DFT results

r2SCAN run on AuHfSc (C2/m) finished: calculated band-gap energy (incl. SOC) = 0.00 eV
r2SCAN run on SnIn₄Ag₂ (Cm) finished: calculated band-gap energy (incl. SOC) = 0.00 eV
r2SCAN run on Pt₅Ca (P6/mmm) finished: calculated band-gap energy (incl. SOC) = 0.00 eV
r2SCAN run on PtRh₂Ge (Cmcm) finished: calculated band-gap energy (incl. SOC) = 0.00 eV
HSE06 run on AgSb₄ (P2₁/c) finished: calculated band-gap energy (incl. SOC) = 0.00 eV
r2SCAN run on TaNb14Sn (P4/mmm) finished: calculated band-gap energy (incl. SOC) = 0.00 eV
r2SCAN run on PtVTi₂N (P4/mmm) finished: calculated band-gap energy (incl. SOC) = 0.00 eV
HSE06 run on HgIn2Te2 (P21/m) finished: calculated band-gap energy (incl. SOC) = 0.00 eV
r²SCAN+rVV10 run on Bi₃EuO₄Cl₃ (I4mm) finished: calculated band-gap energy (incl. SOC) = 0.00 eV
r2SCAN run on SnCo₂LaN (Cmcm) finished: calculated band-gap energy (incl. SOC) = 0.00 eV
r²SCAN+rVV10 run on Ag₂SbTeSe₂ (Cmc2₁) finished: calculated band-gap energy (incl. SOC) = 0.00 eV
HSE06 run on Au₂Ba₂SbAs (P-6m2) finished: calculated band-gap energy (incl. SOC) = 0.00 eV
r²SCAN+rVV10 run on BiPb₂Eu (P4/mmm) finished: calculated band-gap energy (incl. SOC) = 0.00 eV
r²SCAN+U run on Ni₃TlRb₄F₁₂ (Im-3m) finished: calculated band-gap energy (incl. SOC) = 0.63 eV
r2SCAN run on IrCa₂Si (Amm2) finished: calculated band-gap energy (incl. SOC) = 0.00 eV
r²SCAN+rVV10 run on Y₈Si₃Te₄S (R-3m) finished: calculated band-gap energy (incl. SOC) = 0.00 eV
r2SCAN run on Zr3Ir5 (Cmmm) finished: calculated band-gap energy (incl. SOC) = 0.00 eV
HSE06 run on Sn₂AgBaSe₆ (C2/c) finished: calculated band-gap energy (incl. SOC) = 0.00 eV
r²SCAN+U+rVV10 run on Fe₂Tl₃Cl₈ (P-1) finished: calculated band-gap energy (incl. SOC) = 0.00 eV
r2SCAN run on Mn₂HfB₂ (I4/mmm) finished: calculated band-gap energy (incl. SOC) = 0.00 eV
r2SCAN run on Am₃Rb₂O₆ (C2/m) finished: calculated band-gap energy (incl. SOC) = 0.00 eV
HSE06 run on Sn₃MgTe₄ (P4/mmm) finished: calculated band-gap energy (incl. SOC) = 0.00 eV
HSE06 run on PbGeSbO₆ (P-31c) finished: calculated band-gap energy (incl. SOC) = 0.00 eV
HSE06 run on Mo₂Ca₂SrRa₃O₁₂ (P-4m2) finished: calculated band-gap energy (incl. SOC) = 3.44 eV